an interstitial H2 molecule in amorphous InGaZnO4, mean over sites beside voids / HSE06 (relaxed in HSE06) (remark: a learned potential made the glass; not checked against measurements) / lowest single-hop barrier (charge 0, from H2 to one H on metal and a hydroxyl): 0.50 eV / lowest single-hop barrier (charge 0, H2 moves to another place): 0.95 eV
hydrogen interstitial (H_i) in a-In-Ga-Zn-O with In:Ga:Zn = 2:3:1, mean value over the sites / DD-PBE0 (remark: a learned potential made the glass; not checked against measurements; only 13 of 32 sites gave a value; in r2SCAN it would probably ionise first at some sites; a larger cell would probably lower r2SCAN's barrier at some sites) / lowest single-hop barrier (charge -1, from H on metal to a hydroxyl): 1.19 eV
hydrogen interstitial (H_i) in a-In-Ga-Zn-O with In:Ga:Zn = 1:1:2, mean value over the sites / r²SCAN (remark: a learned potential made the glass; not checked against measurements; in r2SCAN it would probably ionise first at some sites) / lowest single-hop barrier (charge -1, H moves among the metals): 0.77 eV
an O vacancy in amorphous In-Ga-Zn oxide (In:Ga:Zn = 5:1:3), mean over sites / HSE06 (relaxed in HSE06) (remark: a learned potential made the glass; not checked against measurements) / lowest single-hop barrier (charge +2, the vacancy moves): 0.66 eV
V_O filled by one H in amorphous In-Zn-O, In:Zn = 2:1, site-averaged (5 sites), 3 In around each site / HSE06 (remark: a learned potential made the glass; not checked against measurements; in r2SCAN it would probably ionise first at some sites) / lowest single-hop barrier (charge +1, from H on metal to a hydroxyl): 1.01 eV
an O vacancy holding two H in amorphous In-Ga oxide (In:Ga = 1:2), mean over sites / HSE06 (remark: a learned potential made the glass; not checked against measurements; a larger cell would probably lower r2SCAN's barrier at some sites) / lowest single-hop barrier (charge 0, from two H on metals to H2): 1.91 eV / lowest single-hop barrier (charge 0, from two H on metals to one H on metal and a hydroxyl): 1.30 eV
hydrogen interstitial (H_i) in amorphous Ga-Zn oxide with Ga:Zn = 1:2, mean value over the sites / DD-PBE0 (remark: a learned potential made the glass; not checked against measurements; in r2SCAN it would probably ionise first at some sites) / lowest single-hop barrier (charge -1, H moves among the metals): 0.82 eV
hydrogen interstitial (H_i) in amorphous In-Zn oxide with In:Zn = 1:5, mean value over the sites / HSE06 (remark: a learned potential made the glass; not checked against measurements; in r2SCAN it would probably ionise first at some sites; a larger cell would probably lower r2SCAN's barrier at some sites) / lowest single-hop barrier (charge -1, H moves among the metals): 0.98 eV
hydrogen interstitial (H_i) in a-In-Ga-Zn-O with In:Ga:Zn = 1:4:1, mean value over the sites / HISS (remark: a learned potential made the glass; not checked against measurements) / lowest single-hop barrier (charge +1, the proton moves to another O): 0.76 eV
hydrogen interstitial (H_i) in amorphous Ga-Zn oxide with Ga:Zn = 1:1, mean value over the sites / DD-PBE0 (remark: a learned potential made the glass; not checked against measurements; in r2SCAN it would probably ionise first at some sites; a larger cell would probably lower r2SCAN's barrier at some sites) / lowest single-hop barrier (charge -1, from H on metal to a hydroxyl): 1.50 eV
oxygen vacancy in amorphous In–Ga–Zn–O (In:Ga:Zn = 1:1:4), mean value over the sites / DD-PBE0 (remark: a learned potential made the glass; not checked against measurements) / lowest single-hop barrier (charge +2, the vacancy moves): 0.64 eV
hydrogen interstitial (H_i) in a-In-Ga-Zn-O with In:Ga:Zn = 3:2:1, mean value over the sites / HISS (remark: a learned potential made the glass; not checked against measurements; in r2SCAN it would probably ionise first at some sites) / lowest single-hop barrier (charge -1, H moves among the metals): 0.85 eV